[r2SCAN] Ir2Al8Ge in C2/m: E_form = -0.49 eV atom⁻¹
[r²SCAN+D3(BJ)] InAl4AsSbP3 in Cm (remark: doubtful: it includes the strain energy of another functional's geometry): E_form = -0.50 eV atom⁻¹
[HSE06] Mo2As2P in Imm2 (remark: doubtful: it includes the strain energy of another functional's geometry): E_form = -0.35 eV atom⁻¹
[HSE06] RbMgAuTe2 in Cmme: E_form = -0.87 eV atom⁻¹
[PBEsol] Hf4Pd2Ag5Au in I4mm: E_form = -0.37 eV atom⁻¹
[PBEsol] Sc4PtNi2Au in R-3m: E_form = -0.75 eV atom⁻¹
[MACE-MPA-0 (machine-learned potential)] GdScGe in I4/mmm: E_form = -0.75 eV atom⁻¹
[r²SCAN+D3(BJ)] ZrSn2S6 in P-31m, 2D sheet, 1 layer: E_form = -0.88 eV atom⁻¹
[PBEsol] scandium orthotantalate in P2_1: E_form = -3.28 eV atom⁻¹
[HSE06] YbAgIn2 in Cmcm: E_form = -0.39 eV atom⁻¹
[PBEsol] Ta4N5 in I4/m: E_form = -1.29 eV atom⁻¹
[WC] Ni2AuCu in P4mm (remark: doubtful: it includes the strain energy of another functional's geometry): E_form = 0.09 eV atom⁻¹
[r²SCAN-L] Ti3Pt5Ag4 in Cm (remark: doubtful: it includes the strain energy of another functional's geometry): E_form = -0.29 eV atom⁻¹
[r2SCAN] Cd4HgSSe4 in Imm2: E_form = -0.66 eV atom⁻¹
[TM] ScBiSe in P4/nmm (remark: doubtful: it includes the strain energy of another functional's geometry): E_form = -1.08 eV atom⁻¹
[HSE06] Zr2Co3Al in P63/mmc (remark: doubtful: it includes the strain energy of another functional's geometry): E_form = -0.11 eV atom⁻¹
[mBEEF] Ti2TaSn in P4/mmm (remark: doubtful: it includes the strain energy of another functional's geometry): E_form = -0.29 eV atom⁻¹
[LDA] Cs4Sn2BrCl3I4 in C2/m: E_form = -1.77 eV atom⁻¹
[SCAN] SrCa5O6 in C2/m (remark: doubtful: it includes the strain energy of another functional's geometry): E_form = -3.23 eV atom⁻¹
[PET-OMat-S (machine-learned potential)] La4PdPt3Ge4N4 in I-42m: E_form = -0.97 eV atom⁻¹
[HSE06] Ca2Pd6Si in R-3m (remark: doubtful: it includes the strain energy of another functional's geometry): E_form = -0.91 eV atom⁻¹
[PET-OMAD-S (machine-learned potential)] TiV2Ru in F-43m: E_form = -0.29 eV atom⁻¹
[PBEsol] Ca4MgTe5 in R-3m: E_form = -1.48 eV atom⁻¹
[r2SCAN] BaSrRhGe in R3m: E_form = -0.57 eV atom⁻¹
[r²SCAN+SOC] HfTa2AlC2 in P6_3/mmc: E_form = -0.80 eV atom⁻¹
[MACE-MPA-0 (machine-learned potential)] Ge7Si5C2 in R3m: E_form = 0.31 eV atom⁻¹
[TM] ScAuGa in Pnma (remark: doubtful: it includes the strain energy of another functional's geometry): E_form = -0.73 eV atom⁻¹
[PET-OMat-S (machine-learned potential)] PbSnSe2 in R-3m: E_form = -0.50 eV atom⁻¹
[PET-OMat-S (machine-learned potential)] ScZn2 in P63/mmc: E_form = -0.34 eV atom⁻¹
[r²SCAN+D3(BJ)] CsK2AsO4 in I-42m: E_form = -1.90 eV atom⁻¹
[LDA] Mg3LaY2Ir3 in Amm2 (remark: doubtful: it includes the strain energy of another functional's geometry): E_form = -0.63 eV atom⁻¹
[MACE-MPA-0 (machine-learned potential)] TiRhPtZn in I-4m2: E_form = -0.82 eV atom⁻¹